Calculated properties

crystal, space group, theory, net spin moment [μ_B/atom]
Hg₃Tl₄Pb₃, "P6₃mc, No. 186", r²SCAN, 0.0
CdZrBr6, P-31c, r2SCAN+D4, 0.0
2H-WSe2, P63/mmc, optB86b-vdW, 0.0
Na₂LiPd₄In, "P4/mmm, No. 123", r²SCAN, 0.0
NbW₂Te₃, "P2₁/m, No. 11", r2SCAN+rVV10, 0.0
scheelite-type barium tungsten oxide, -, HSE06, 0.0
RbF2, I4/mmm, r2SCAN+rVV10, 0.0
Y₇Sc₂Rh₃Cu₃, "R3, No. 146", r²SCAN, 0.0
CaOsCuH₆, "R3m, No. 160", r²SCAN, 0.1
LaThN₂Br, "P2/m, No. 10", r2SCAN+rVV10, 0.0
Pt₂Be₂Si, "P-3m1, No. 164", GGA-PBEsol, 0.0
V₃BC₂, "P-3m1, No. 164", r²SCAN, 0.0
HgCoO2, P2/m, r2SCAN+U, 0.0
ScCuCdP2, P3m1, r²SCAN, 0.0
LaCuSb₂, "Cmcm, No. 63", r2SCAN+rVV10, 0.0
BaMg₂Tl₂, "I4/mmm, No. 139", r²SCAN, 0.0
KLa2PaO6, P-3m1, r²SCAN, 0.0
NaPtTl, F-43m, r²SCAN, 0.0
YHg₂, "P6/mmm, No. 191", r²SCAN, 0.1
Ac₂GeI₂, "R-3m, No. 166", r2SCAN+D4, 0.0
LiAgTe, "P6₃mc, No. 186", GGA-PBE, 0.0
Lu3ScSb2, P-4m2, GGA-PBEsol, 0.0
Nb₃Mo₂, "I4/mmm, No. 139", r²SCAN, 0.0
PtAlO2, P63/mmc, r²SCAN, 0.0
Ga2TeS2, I41md, r2SCAN+rVV10, 0.0
V₆Al₂H₃, "R32, No. 155", r²SCAN, 0.0
VFeIrBe, "F-43m, No. 216", r²SCAN, 0.0
potassium tetrahydroaluminate, "P3, No. 143", r²SCAN, 0.0
Cd3ZnGe4O12, I41/a, r²SCAN, 0.0
KBa₄Zn₂Al₃Bi, "P-6m2, No. 187", r²SCAN, 0.0
HgF2, P42/mnm, GGA-PBE, 0.0
germanium ditelluride, "I-42d, No. 122", r2SCAN+rVV10, 0.0